First-principles data

rev-vdW-DF2 predicts that solid Mo(C12H18)(CO)3 (C12H18 has SMILES Cc1c(C)c(C)c(C)c(C)c1C) (molecular crystal, space group Pbca, 8 formula units per primitive cell, hypothetical packing copied from the Cr analogue) has a d$_{avg}$(Mo–C) of 2.252 Å, a smallest intermolecular O–H separation of 2.37 Å, a smallest intermolecular C–H separation of 2.77 Å and a smallest intermolecular O–C separation of 3.15 Å.
rev-vdW-DF2 predicts that solid Mo(C11H14)(CO)3 (C11H14 has SMILES CC1Cc2ccccc2C1C) (molecular crystal, space group P212121, 4 formula units per primitive cell, hypothetical packing copied from the Cr analogue) has a d$_{avg}$(Mo–C) of 2.247 Å, a smallest intermolecular C–H separation of 2.65 Å, a smallest intermolecular O–H separation of 2.39 Å, a shortest intermolecular C···C distance of 3.43 Å and a smallest intermolecular Mo–O separation of 4.17 Å.
rev-vdW-DF2 gives solid Mo(C7H7O2)(allyl)(CO)2 (C7H7O2 has SMILES COC([O-])=C1C=CC=C1) (molecular crystal, space group C2/c, 4 formula units per primitive cell) a d$_{avg}$(Mo–C) of 2.262 Å, a smallest intermolecular C–H separation of 2.72 Å, a shortest intermolecular C···C distance of 3.30 Å and a smallest intermolecular O–C separation of 3.04 Å.
rev-vdW-DF2 predicts that solid Mo(C16H20)(Me)2 (C16H20 has SMILES CC(C)(c1ccc[cH-]1)C(C)(C)c1ccc[cH-]1) (molecular solid in P21/c, primitive cell of 4 formula units, assumed to pack like the corresponding tungsten compound) has a d$_{avg}$(Mo–C) of 2.298 Å, a shortest intermolecular H···H distance of 2.04 Å, a smallest intermolecular C–H separation of 2.67 Å and a shortest intermolecular C···C distance of 3.34 Å.
rev-vdW-DF2 gives solid Mo(C2HF2N)(CO)5 (C2HF2N has SMILES [C-]#[N+]C(F)F) (molecular solid in P-1, primitive cell of 2 formula units, assumed to pack like the corresponding chromium compound) a d$_{avg}$(Mo–C) of 2.056 Å, a smallest intermolecular O–H separation of 2.35 Å, a smallest intermolecular F–C separation of 3.11 Å, a smallest intermolecular O–C separation of 3.18 Å and a smallest intermolecular Mo–F separation of 4.01 Å.